Calculated properties

a Pca2_1 HfO₂(001) ferroelectric capacitor with Co-terminated CoSi₂(001) electrodes under short-circuit boundary conditions (tFE = 8 cation layers, CoSi₂ (fluorite type) strained to match the FE, single domain, abrupt electrode/FE interfaces, P = 0 for cubic fluorite) was studied in self-consistent HSE06 on r²SCAN+rVV10 geometries (remark: not checked against measurements; the electrode is strained by up to 5.6%; a hybrid is unreliable in the metal), where its out-of-plane electric field Ez inside the film (negative if antiparallel to P) equals 8.1 MV/cm.

The band of the antisymmetric C-H stretch of CH3 bonded to N (the 2nd highest in wavenumber of 3 such; 4 modes per cell) at the reacting site after the step O-H* + Hf(NEtMe)4 → O-Hf(NEtMe)3* + HNEtMe on Q³ α-cristobalite SiO₂(101) surface (4.9 SiOH nm⁻²) (cell area 1.6 nm²) was studied in rev-vdW-DF2 (remark: not checked against measurements; the product may have lower forms), where its infrared intensity per cell for polarization perpendicular to the surface equals 7.2 km/mol.

the reaction cyclo[C(CHC)CH(O)CHCCHCH]* + O* → cyclo[C(CHC)CH(O)CHCCCH]* + OH* on Ru(10-11) was studied in r²SCAN+rVV10//rev-vdW-DF2 (remark: not checked against measurements), where its ΔE_rxn (species adsorbed separately) equals 0.57 eV.

Within r²SCAN-D4//ωB97X-D3(BJ), ion-pair production in the gas phase (e + ReBr₃ → ReBr₂⁺ + Br⁻ + e) (remark: not checked against measurements) is found to have a thermochemical threshold at 0 K of 8.10 eV.

HfCl4 adsorbed on a full inhibitor layer of pyrrole (bound by pyrrole + OH* → C4H4N* + H2O; 3.3 per nm²) on amorphous HfO₂ surface with an OH density of 6.7 nm⁻² (1.19 nm² supercell) was studied in HSE06-D3(BJ)//r²SCAN+rVV10 (remark: not checked against measurements; one patch of a glass that a learned potential made), where its adsorption energy for molecular (undissociated) adsorption, negative if favorable equals -1.09 eV.

Within rev-vdW-DF2, the ligand dissociation step (cyclo[C(CHCH₃)CHCHCHCH])Rh(CHD)(ad) → cyclo[C(CHCH₃)CHCHCHCH](ad) + Rh(CHD)(ad) on the (111) facet of Rh (chd: 1,3-cyclohexadiene) (remark: this method puts whole depositions too far uphill) is found to have a ΔE_rxn (species adsorbed separately) of -0.38 eV.

polar orthorhombic (Pca21) Hf0.5Zr0.5O2 with Al on 12.5% of the cation sites, Ti on 6.25% of the cation sites and compensating vacancies on 3.12% of the O sites (stress-free, one quasi-random Hf13Zr13Al4Ti2O62 cell, uniform polarization reversal with the polar and spacer layers swapping roles) was studied in HSE06 on r²SCAN+rVV10 geometries (remark: a more distorted form of the stress-free polar phase is lower), where its computed band gap Eg (at the transition state) equals 4.76 eV.

Within transition-state theory on HSE06-D3(BJ)//r²SCAN+rVV10, the reaction O-H* + MoO2Cl2 → O-MoO2Cl* + HCl on amorphous TiO₂ surface with an OH density of 4.1 nm⁻² (1.46 nm² supercell, gas pressure 10 Pa) (remark: not checked against measurements; one patch of a glass that a learned potential made) is found to have an Arrhenius activation energy for desorption of the gaseous product at 250 °C of 0.37 eV and a log10 of the desorption rate constant of the gaseous product in s⁻¹ at 250 °C of 11.6.

Ti₆Ge₅ (titanium germanide) (Ibam, No. 72) (r2SCAN-relaxed structure, c < a < b) was studied in hybrid DFT (HSE06), where its (ρ₀λ)_a, constant mean free path equals 29.7 ×10⁻¹⁶ Ω m², its ρλ along the b axis at constant λ equals 40.3 ×10⁻¹⁶ Ω m², its (ρ₀λ)_c, constant mean free path equals 16.1 ×10⁻¹⁶ Ω m² and its resistivity times electron mean free path (same λ for all states, from the directional mean of the conductivity) equals 24.8 ×10⁻¹⁶ Ω m².

Within CCSD(T)//PBE0-D3(BJ), the gas-phase reaction Si2H6 → SiH3SiH + H2 (remark: the same calculation in ωB97M-V missed its lab check on main-group barriers; the saddle lies below the separated products) is found to have an enthalpy barrier at 298 K for one step of 215.9 kJ/mol.

An In atom (neighbours O at 2.10, 2.11, 2.18, 2.22 and 2.34 Å; nearest metal Zn at 3.01 Å; 6.63 Å from the defect) at an O vacancy (charge +1; the missing O was bonded to 2 In and 2 Zn; nearest metals Zn at 2.0 Å, In at 2.3 Å, Zn at 2.5 Å, In at 2.9 Å and Zn at 3.3 Å) in amorphous In-Zn oxide (In:Zn = 1:5) was studied in LAK on r²SCAN geometries (remark: not checked against measurements; a learned potential made the glass; it may ionize in a larger cell; the isotropic part lacks core polarization; this form is never the stable one in HSE06), where its ¹¹⁵In isotropic hyperfine coupling constant equals 89.0 MHz, its smallest-magnitude principal value of the ¹¹⁵In hyperfine tensor equals 88.0 MHz, its principal ¹¹⁵In hyperfine coupling constant of intermediate magnitude equals 89.0 MHz and its largest-magnitude principal value of the ¹¹⁵In hyperfine tensor equals 89.0 MHz.

Within HSE06-D3(BJ)//r²SCAN+rVV10, the reaction [C6H4N3]* + Mo(CO)6 → [C6H4N3]Mo(CO)5* + CO at a full inhibitor layer of benzotriazole (bound by benzotriazole + NH2* → C6H4N3* + NH3; 3.4 per nm²), less one molecule per cell, on a-Si₃N₄ with an areal density of 4.3 per nm² for NH₂ and 4.3 per nm² for NH (1.16 nm² supercell) (remark: not checked against measurements; an unconfirmed saddle; its edge-sharing tetrahedra may be unusually reactive; one patch of a glass that a learned potential made; the slab has a lower form) is found to have a saddle-point energy relative to the isolated reactants of 0.62 eV and an activation energy from the adsorbed state of 1.37 eV.

Within r²SCAN + Boltzmann transport with a constant mean free path, Pd₅SnSi (palladium tin silicide) (P4/mmm, No. 123) (r2SCAN-optimized geometry) (remark: this method missed its lab check; the bands' parts of the mean Hall coefficient nearly cancel, so unequal scattering could change even its sign) is found to have an apparent carrier density 1/(e·abs(⟨RH⟩)) at 295 K of 1.57 ×10²² cm⁻³ and a Hall mobility at 295 K normalized to a 1 nm mean free path of 1.36 cm2/V·s.

Within r²SCAN + T-matrix and Boltzmann transport, Be on Al's site in wurtzite AlN (P63mc) (charge -1, no free-carrier scattering, averaged over directions) (remark: this method missed its lab check on dopants that give free carriers; the defect's scattering is probably a little low) is found to have a concentration of defects at which the phonon thermal conductivity at 300 K falls by 10% of 3e+19 cm⁻³ and a concentration of defects at which the phonon thermal conductivity at 300 K falls by 50% of 4.7e+20 cm⁻³.

Within rev-vdW-DF2, Al(CH₂CHCH₂)_ads → Al_ads + CH₂CHCH₂_ads on Al/Rh-terminated RhAl(110) (remark: this method missed its lab check) is found to have an energy barrier for the surface reaction from the adsorbed initial state of 0.60 eV.

Within DFT (PBEsol), rock salt ZnO with Ca on 33.3% of the cation sites (stress-free, one quasi-random Zn32Ca16O48 cell) (remark: not checked against measurements) is found to have an a lattice parameter of 4.447 Å.

Within LAK ΔSCF on r²SCAN geometries, a Zn atom (neighbours O at 1.94, 2.00 and 2.09 Å; H at 1.54 Å; nearest metal Ga at 3.03 Å; 1.54 Å from the defect) at interstitial H (charge -1; as H on metal; nearest metals Zn at 1.5 Å, Ga at 2.1 Å, In at 2.6 Å, In at 3.2 Å and Ga at 3.5 Å) in amorphous multicomponent oxide with In, Ga and Zn cations in a mole ratio of 2:1:1 (remark: not checked against measurements; a learned potential made the glass; usually not the lowest form at this charge; without the cell's charged background, about 0.2 eV higher per unit of positive charge) is found to have an EB(Zn 2p) − ⟨EB(Zn 2p, defect-free film)⟩ of 0.08 eV.

Within CCSD(T) with measured sublimation enthalpies and rev-vdW-DF2's formation energy of the solid, the reaction TiCpCl3(g) + 10 SiHCl3(g) → TiSi2(s) + 7 SiCl4(g) + SiCl2(g) + 5/2 C2H4(g) + H2(g) + 3 HCl(g) is found to have a reaction enthalpy ΔH at T = 298 K of 4.20 eV.

Within DFT (r2SCAN), Cl substituting for Al at the Σ5 (310)[001] symmetric tilt grain boundary in L12 Al3Sc (substituting for Al 1.8 Å from the boundary plane, one solute atom per 1.06 nm²) (remark: not checked against measurements) is found to have an E_seg relative to a substitutional site in bulk Al₃Sc (negative if bound) of -1.68 eV.

YPt₂B (yttrium platinum boride) (P6₂22, No. 180) (r2SCAN-optimized geometry) was studied in r²SCAN + spin-orbit coupling + Boltzmann transport with a constant relaxation time (remark: the same calculation in r2SCAN missed its lab check on Hall coefficients for a constant mean free path; the mean Hall coefficient's sign depends on the scattering that is assumed), where its ordinary Hall coefficient R0 at 295 K in a weak field parallel to a (negative for electron-like carriers) equals -20.3 ×10⁻¹⁰ m³/C, its ordinary part of the weak-field Hall coefficient at 295 K for H//c (RH < 0 if electron-like) equals -38.9 ×10⁻¹⁰ m³/C and its direction-averaged ordinary low-field Hall coefficient RH at 295 K (negative for electrons) equals -26.5 ×10⁻¹⁰ m³/C.

An In atom (bonded to 5 O and 1 H; to 6 O without the defect; 1.95 Å from the defect) at interstitial H (charge -1; as H on metal; nearest metals Ga at 1.8 Å, In at 2.0 Å, Zn at 2.4 Å, In at 2.5 Å and Ga at 2.8 Å) in amorphous In-Ga-Zn oxide (In:Ga:Zn = 3:2:1) was studied in DFT (r2SCAN) (remark: such values missed their lab check, which had only other elements; a learned potential made the glass; usually not the lowest form at this charge; includes a lasting rearrangement of the glass; the sign means little, as η is near 1), where its C_Q (e²qQ/h) of ¹¹⁵In equals 203 MHz and its electric-field-gradient (EFG) asymmetry η equals 0.99.

Within r²SCAN+rVV10 on rescaled rev-vdW-DF2 geometries, Pt in place of one Nb atom 0.7 Å below the Si-terminated NbSi2(10-12) surface (remark: the same calculation in rev-vdW-DF2 missed its lab check on pure metals) is found to have a substitutional energy of Pt at the Nb site (μ_Pt and μ_Nb from the pure solids) of 0.00 eV and an energy of segregation from the corresponding site 4.1 Å deep to this site (negative if favorable) of -1.64 eV.

the third intermediate in the aqueous cleavage of the Si-N bond of SiF3-N(SiH3)2 (a cluster model of silicon nitride) by HF with HCl (3 further explicit waters, etchant at 1 mol/L, its parts already together, associative path; at this point: adduct) was studied in B3LYP-D4/C-PCM, where its d(Si–N) for the bond to the leaving group equals 2.002 Å, its length of the new Si-O bond equals 1.881 Å and its ∠(new bond, bond to LG) equals 89 deg.

Within hybrid DFT (HSE06), V_O with added H near the a-Al₂O₃/a-In₃GaZn₂O₈ interface (0.6 Å into the a-In₃GaZn₂O₈ from interface 2) (remark: one site in one model; shallow levels aren't counted; the passivant doesn't stay bonded at the defect) is found to have a stable charge state at the VBM of amorphous In₃GaZn₂O₈ of 3 e and a stable defect charge for the Fermi level at the bottom of the conduction band of amorphous In₃GaZn₂O₈ of 1 e.

Within optB88-vdW//rev-vdW-DF2, HN(CH3)2 adsorbed on Si/Ti-terminated Ti5Si3(0001) (remark: the same calculation in rev-vdW-DF2 missed its lab check on binding energies; the program warned about an electronic state) is found to have an adsorption free energy in the harmonic approximation at 200 °C and 10 Pa of -0.16 eV, an adsorption free energy in the harmonic approximation at 300 °C and 10 Pa of 0.09 eV and an adsorption free energy in the harmonic approximation at 400 °C and 10 Pa of 0.34 eV.

Agᵢ diffusion in alpha-alumina (R3̄c, No. 167) (path: the lowest for long-range travel within one plane, charge +1) was studied in DFT (PBEsol) (remark: not checked against measurements), where its migration energy equals 1.19 eV.

The reaction Ta-O + H2 → Ta-H + H-O of one molecule with one Ta-O bond in Ta₂O₅ glass (a single typical 2.02 Å bond between the attacked Ta (bound to 6 O) and the leaving O (bound to 2 Ta, bond angle 167°)) was studied in r²SCAN+rVV10 (remark: a learned potential made the glass), where its ΔE_ZPE (free gas + empty glass → pre-reactive complex) equals 0.07 eV.

the antipolar Pbca phase of ZrO₂ with Al substituted on 6.25% of the cation sites and 1.56% of the O sites vacant for charge compensation (coherent with the (111) plane of the polar phase at +2% biaxial strain, in its own most stable orientation, one SQS supercell (Zr₃₀Al₂O₆₃)) was studied in DFT (r2SCAN) (remark: not checked against measurements), where its shortest axis of the pseudocubic unit cell equals 5.104 Å, its middle pseudocubic lattice parameter equals 5.121 Å and its longest pseudocubic lattice parameter equals 5.292 Å.

Within optB88-vdW//rev-vdW-DF2, the reaction SiH2Cl* → SiHCl* + H* on Si-terminated tetragonal WSi2(112) (remark: not checked against measurements) is found to have a ΔE_rxn (species adsorbed separately) of -0.33 eV.

CH₃O* on Mo(321) (surface cell area 1.11 nm²) was studied in r²SCAN+rVV10//rev-vdW-DF2, where its adlayer energy of formation normalized per adsorbate, 0.9 adsorbates per nm², reference gases CH₄, H₂O and H₂ equals -0.89 eV, its adlayer energy of formation normalized per adsorbate, 3.6 adsorbates per nm², reference gases CH₄, H₂O and H₂ equals -0.89 eV, its adlayer energy of formation normalized per adsorbate, 5.4 adsorbates per nm², reference gases CH₄, H₂O and H₂ equals -0.85 eV, its adlayer energy of formation normalized per adsorbate, 8.1 adsorbates per nm², reference gases CH₄, H₂O and H₂ equals -0.63 eV, its adlayer energy of formation normalized per adsorbate, 9.0 adsorbates per nm², reference gases CH₄, H₂O and H₂ equals -0.53 eV and its adlayer energy of formation normalized per adsorbate, 10.8 adsorbates per nm², reference gases CH₄, H₂O and H₂ equals -0.26 eV.

Within binary-encounter-Bethe (BEB) theory on Hartree-Fock orbitals with an ωB97M-V threshold, gaseous Ti(SiH3)4 (name: tetrakis(silyl)titanium) (remark: not checked against measurements; Hartree-Fock's electronic state may differ from DFT's) is found to have a total electron-impact ionization cross section at the peak of 22.5 Å² and an electron energy at the ionization cross section maximum of 60 eV.

Within r²SCAN-D4//PBE0-D3(BJ), the gas-phase reaction TiCl3(OtBu) → TiCl2(OtBu) + Cl is found to have an enthalpy of bond dissociation at 298 K of 420.5 kJ/mol.